Computed values

Crystal, Case, Method, Remark, Result
(111) face of germanium capped with hydrogen atoms, "reaction Ga(CH3)3(g) + H* → Ga(CH3)2* + CH4(g) (exchange with a surface group; the two bonds swap partners) at a surface Ge atom, periodic surface cell, 1.25 nm²", transition-state theory on r²SCAN+rVV10, not checked against measurements, "lg(r/s⁻¹) per free surface site, gas → TS, 1 Torr, 300 °C -5.1; lg(r/s⁻¹) per free surface site, gas → TS, 1 Torr, 400 °C -4.3; lg(r/s⁻¹) per free surface site, gas → TS, 1 Torr, 500 °C -3.7; log10(k/s⁻¹) from the adsorbed state at 300 °C 3.6; log10(k/s⁻¹) from the adsorbed state at 400 °C 4.8; log10(k/s⁻¹) from the adsorbed state at 500 °C 5.7"
amorphous SiO2 surface with 1.4 free OH/nm², "etch step (*O)2Si(OH)2 + H2O(g) → (*O)Si(OH)3 + *OH (H2O breaking the Si-O back bond, with a neighbouring group of the surface as the proton's relay; once the site has reacted with 1 H2O), Si center with Si-O distances of 1.61, 1.62, 1.63 and 1.63 Å before reaction, 1.63 Å bond cleaved, 1.45 nm² simulation cell", transition-state theory on rev-vdW-DF2//r²SCAN+rVV10, "r2SCAN+rVV10 missed its lab check on barriers; one patch of a glass that a learned potential made; one site of one small amorphous model; the surface is metastable, as it has a lower form", common logarithm of the rate in s⁻¹ per empty site for crossing the barrier from the gas at 1 Torr and 25 °C -29.0; common logarithm of the rate in s⁻¹ per empty site for crossing the barrier from the gas at 1 Torr and 250 °C -15.8; common logarithm of the rate in s⁻¹ per empty site for crossing the barrier from the gas at 1 Torr and 600 °C -8.6; log10(k/s⁻¹) for barrier crossing from the adsorbed state at 25 °C -26.0; log10(k/s⁻¹) for barrier crossing from the adsorbed state at 250 °C -9.3; log10(k/s⁻¹) for barrier crossing from the adsorbed state at 600 °C -0.4
(111) face of silicon capped with hydrogen atoms, "reaction CH3(g) + H* → CH4(g) (abstraction by a radical) at a surface Si atom, periodic surface cell, 1.15 nm²", transition-state theory on HSE06-D3(BJ)//r²SCAN+rVV10 with a ωB97M-V cluster correction, r2SCAN+rVV10 missed its lab check on barriers, "lg(r/s⁻¹) per free surface site, gas → TS, 1 Torr, 400 °C 3.4; lg(r/s⁻¹) per free surface site, gas → TS, 1 Torr, 600 °C 3.6; lg(r/s⁻¹) per free surface site, gas → TS, 1 Torr, 800 °C 3.8; lg(r/s⁻¹) per free surface site, gas → TS, 1 Torr, 1000 °C 4.0"